a-InGaZnO (In:Ga:Zn = 1:3:6), O atom (neighbours Ga at 1.85 Å (which has 4 O), Zn at 1.93 Å (4 O), Zn at 1.99 Å (4 O), Zn at 2.13 Å (4 O)), undefected host, quenched structure no. 4, broadening width 1 eV, energies corrected to reproduce the experimental peak in ZnO
functional: r2SCAN with half a core hole
remark: such values missed their lab check; a learned potential made the glass
onset of the O K-edge absorption (where the cross-section reaches 0.25 Mb): 532.94 eV
centroid of the O K-edge absorption (over 528 to 548 eV): 538.97 eV
peak energy of the O K-edge absorption (1st of 2 peaks): 535.4 eV
peak energy of the O K-edge absorption (2nd of 2 peaks): 538.3 eV